Computed values

ScGeSb3Te7 [P3m1, trigonal], neutral tellurium-site vacancy (V_Te) (site 7 of 7), 36-atom cell by LDA -> total spin magnetic moment of the cell 0.003 Bohr magnetons, largest on-site spin moment 0.000 Bohr magnetons
4H-SnS2 [P63mc], Er substituting for Sn, 1 in 8 by rVV10 (remark: doubtful) -> total spin magnetic moment of the cell 3.208 Bohr magnetons, largest on-site spin moment 2.821 Bohr magnetons
K2FeGeTe4 [I-42m], Sb substituting for Fe, 1 in 4 by GGA-PBEsol -> total spin magnetic moment of the cell 11 Bohr magnetons, largest on-site spin moment 3.221 Bohr magnetons
ilmenite-type LiNbO3 [R-3], Pb substituting for Nb, 1 in 8 by TASK -> total spin magnetic moment of the cell 1 Bohr magnetons, largest on-site spin moment 0.153 Bohr magnetons
paramontroseite vanadium(IV) oxide, substitutional hydrogen on the oxygen site (H_O) (site 1 of 2), 1 in 16 by HISS -> total spin magnetic moment of the cell 9 Bohr magnetons, largest on-site spin moment 1.498 Bohr magnetons
GaNaGeO4 [I-4, tetragonal], neutral fluorine interstitial defect (F_i), 35-atom cell by PBEsol+D3 -> total spin magnetic moment of the cell 1 Bohr magnetons, largest on-site spin moment 0.392 Bohr magnetons
Sn4TiS5Se5, substitutional bismuth on the sulfur site (Bi_S) (site 1 of 5) in a sheet, 1 in 10 by GGA-PBEsol (remark: doubtful: it relaxed to a cell whose proportions differ from the given one's by over 8%) -> total spin magnetic moment of the cell 0.313 Bohr magnetons, largest on-site spin moment 0.048 Bohr magnetons
caesium sodium bismuth chloride (Cs2NaBiCl6) [Fm-3m, cubic], neutral cesium-site vacancy (V_Cs), 30-atom cell by r²SCAN -> total spin magnetic moment of the cell 1 Bohr magnetons, largest on-site spin moment 0.063 Bohr magnetons